First-principles data

- 4H-SiC (P6_3mc), oxygen dopant on a carbon site paired with an oxygen dopant on a carbon site, 4H, charge state -1, S = 1/2, hh configuration on the C sublattice, approx. C1 symmetry: r2SCAN on HSE06 geometries total net spin on carbon atoms 0.28 electrons, total net spin on oxygen atoms 0.03 electrons, total net spin on silicon atoms 0.69 electrons